Formula, Space group, System, Functional, Remark, Result, experiment
SrNi₄Si₄, "I4/m, No. 87", -, r2SCAN, -, atomic volume 15 A^3/atom, -
Pb₄HgS₅, "P1, No. 1", -, r2SCAN+rVV10, -, ΔHf -0.6 eV atom⁻¹, -
LiVMoF₆, "P4₂nm, No. 102", -, r2SCAN+rVV10, -, ΔHf -2.9 eV atom⁻¹, -
AgGaI4, P-42c, -, r2SCAN, -, density 4.53 g/cc; energy relative to competing phases -32 meV/atom; crystal binding energy relative to isolated atoms 2.31 eV atom⁻¹, -
MnS, "Pbcm, No. 57", -, r2SCAN, -, density 3.05 g/cc; energy relative to competing phases 347 meV/atom; crystal binding energy relative to isolated atoms 3.87 eV atom⁻¹, "MnS (NaCl type, Fm-3m): cohesive energy = 182.6 kcal/mol; MnS (cubic): density = 3.99 g/cm³ (298 K)"
alpha-Rh₂As, -, -, r2SCAN, -, ΔHf -0.5 eV atom⁻¹, -
(Se₈IBr)(IBr), "P1, No. 1", -, optB86b-vdW, -, atomic volume 29 A^3/atom, -
Ba₂Ca(BO₃)₂, "C2/m, No. 12", -, PBE, -, ΔHf -2.9 eV atom⁻¹, -
TlScZr₂S₆, "P6₃/mcm, No. 193", -, HSE06, -, calculated band gap 1.9 eV, -
NbAu3, Cmcm, -, r2SCAN, -, ΔHf -0.1 eV atom⁻¹, -
BaAu₂, "P6/mmm, No. 191", -, PBE, -, net magnetization 0.0 Bohr magnetons per atom, -
Ti₃Nb₂Ni₉In₅, "C2, No. 5", -, r2SCAN, -, ΔHf -0.3 eV atom⁻¹, -
NaRh₆Ge₄, "P6̄m2, No. 187", -, r2SCAN, -, atomic volume 15 A^3/atom, -
Fe₅Sc₃O₁₂, "Ia3̄d, No. 230", -, r2SCAN+U, the magnetic order is undecided, maximum local moment m_max 3.95 μ_B; Js 0.27 T; ferromagnetic stabilization energy relative to the lowest competing magnetic order -193.3 meV per magnetic atom, -
Mn5O4(OH)4Br2, Cm, -, PBE, -, atomic volume 15 A^3/atom, -
TlCu₂GaSe₄, "I4̄, No. 82", -, HSE06 with spin-orbit coupling, -, "Eg,dir − Eg (HSE06+SOC) 0.00 eV; HSE06 band gap reduction due to spin-orbit coupling 0.08 eV", -
Al₃BC, "R3m, No. 160", -, r2SCAN, -, atomic volume 12 A^3/atom, -
Na₂Si₅B₅₀O₁₈, "P1, No. 1", -, r2SCAN+rVV10, -, density 2.63 g/cc; energy relative to competing phases 55 meV/atom; crystal binding energy relative to isolated atoms 6.39 eV atom⁻¹, -
Rb₂PbMgBr₆, "C2/m, No. 12", "gap: HSE06, wavelength: 589, thickness: 500", "an independent-particle absorption spectrum (r2SCAN, shifted to HSE06's gap)", -, reciprocal dispersive power 21.5, -
PbAl2S4, Cccm, -, HSE06, -, calculated band gap 3.5 eV, -
LiCu₃VTe₄, "P4̄3m, No. 215", -, r2SCAN, -, density 5.63 g/cc; energy relative to competing phases 81 meV/atom; crystal binding energy relative to isolated atoms 3.37 eV atom⁻¹; N(EF) 0.28 per eV per atom, -
Cs2CrCl4, Cmce, -, r2SCAN, -, density 3.39 g/cc; crystal binding energy relative to isolated atoms 3.40 eV atom⁻¹, -
CsAu₃O₄, "Cmmm, No. 65", no spin, r2SCAN, -, calculated band gap 0.6 eV, -
K₂PdSe₂, "Immm, No. 71", -, r2SCAN, -, ΔHf -1.1 eV atom⁻¹, -
KLi₂EuTe₄, "I4mm, No. 107", -, r2SCAN+rVV10, -, atomic volume 29 A^3/atom, -
LuNi₄Si, "Cmmm, No. 65", -, r2SCAN, -, ΔHf -0.6 eV atom⁻¹, -
Cs₃SbO₄, "I4̄2m, No. 121", -, HSE06, -, calculated minimum direct band gap 4.47 eV, -
Rb₂TlLu(PO₄)₂, "P3̄m1, No. 164", -, r2SCAN, -, atomic volume 16 A^3/atom, -
Bi₂GeO₄F₂, "I4/mmm, No. 139", -, PBE, -, atomic volume 14 A^3/atom, -
Rb₂LiNiF₆, "C2/m, No. 12", -, r2SCAN+U, -, atomic volume 16 A^3/atom, -
TiSi₅O₁₂, "I4̄m2, No. 119", -, r2SCAN, -, ΔHf -3.0 eV atom⁻¹, -
MgBeS₂, "P3m1, No. 156", -, HSE06, -, calculated band gap 3.8 eV, -